Computed values

| compound | system | theory | remark | quadrupole coupling C_Q of ¹⁷O [MHz] |
|---|---|---|---|---|
| low-density amorphous InGaZnO4 (4.75 g/cm³) | O atom (bonded to 1 In and 2 Ga; 2.74 Å from the defect) at interstitial H (charge -1; as a hydroxyl; nearest metals Zn at 2.5 Å, In at 2.6 Å, Zn at 2.6 Å, In at 3.0 Å and Zn at 3.0 Å) | LAK on r²SCAN geometries | such values missed their lab check; a learned potential made the glass; it may ionize in a larger cell; metals trap two of the electrons, and in HSE06 such forms are almost never as stable as charge +1 | 4.34 |